Computed values

formula  space group  case  method  remark  result
GeSb2S4  -  sheet  DFT (LDA)  doubtful  CBM depth below vacuum 5.29 eV
MnRuO3  R3c, no. 161  -  WC  -  net magnetization 0.60 Bohr magnetons per atom
LuScPBi  P2/m, no. 10  1 + 1 superlattice  PET-OMat-S (machine-learned potential)  -  shear modulus (VRH average) 23.11 GPa; Young's modulus (Voigt–Reuss–Hill average) 62.60 GPa; Poisson's ratio (Voigt–Reuss–Hill average) 0.354; speed of sound (longitudinal, polycrystalline) 3.584 km/s; transverse sound velocity v_t of the polycrystalline aggregate 1.702 km/s; Debye temperature derived from elastic moduli 197.8 K
HfWN2  P-6m2  -  DFT (LDA)  -  DOS within ~0.4 eV of E_F 0.322 states/eV per atom